First-principles data

Within SevenNet-l3i5 (machine-learned potential), Nb2TaMo6 (C2/m) is found to have a heat of formation of -0.13 eV atom⁻¹.
Within HSE06, LaIrPb2 (Cmcm) (remark: doubtful: it includes the strain energy of another functional's geometry) is found to have a heat of formation of -0.44 eV atom⁻¹.
AuSi6F5 (Cmcm) was studied in PET-MAD-S 1.6+D3(BJ) (machine-learned potential), where its heat of formation equals -1.06 eV atom⁻¹.
Ti4CoPt (P4/mmm) was studied in SOGGA, where its heat of formation equals -0.49 eV atom⁻¹.
copper manganese tin sulfide (Aem2) was studied in r²SCAN, where its heat of formation equals -0.54 eV atom⁻¹.
Within LDA, Ag2InGaS4 (P-3m1) (remark: doubtful: it includes the strain energy of another functional's geometry) is found to have a heat of formation of -0.42 eV atom⁻¹.
TaTi2SiC4 (P3m1) was studied in PET-OMat-S (machine-learned potential), where its heat of formation equals -0.11 eV atom⁻¹.
Within PBEsol, TiGaBr6 (R-3) is found to have a heat of formation of -1.08 eV atom⁻¹.